rVV10 predicts that OI₂ [I4₁/amd] has an average DOS within approximately ±0.4 eV of the Fermi level of 0.772 states/eV per atom.